Calculated properties

* PbBrI (P$\bar{6}$2m, no. 189): HSE06 hybrid DFT hole effective mass m$_{h}$* harmonically averaged over directions 0.701 m₀
* GaPdSc (Pnma, no. 62): DFT-LDA (remark: doubtful: it includes the strain energy of another functional's geometry) E$_{f}$ -0.9 eV atom⁻¹
* AlTa$_{2}$(001) (I4$_{1}$/amd, no. 141), film thickness 6.5 Å: MACE-MPA-0 (machine-learned potential) specific surface energy 1.7 J/m²
* PdSeS (P3m1, no. 156), free-standing 2D crystal, 1-layer-thick film: r2SCAN+D3(BJ) cleaving energy 0.5 J/m²